Formula & Space group & Theory & Formation energy [eV per atom] & expt. \\
\hline
ScAlSn & I4/mmm & DFT (LDA) & -0.52 & - \\
rock-salt indium phosphide & - & DFT-r2SCAN & -0.10 & InP (F-43m): formation enthalpy -88.7 kJ/mol (298 K) \\
Lu2Mn3NiSi4 & C222 & MACE-MPA-0 (machine-learned potential) & -0.68 & - \\
scheelite calcium tungstate & - & DFT (LDA) & -2.96 & formation enthalpy -1640.2 kJ/mol (tetragonal, 298 K) \\
AlYPd2 & P4/mmm & DFT-PBEsol & -0.82 & - \\
Zr2Au3 & P4/nmm & DFT-PBEsol & -0.62 & - \\
Al3N2As & P3m1 & PET-OMAD-S (machine-learned potential) & -0.77 & - \\
Be2SnGeAs4 & I-4 & DFT-r2SCAN & -0.24 & - \\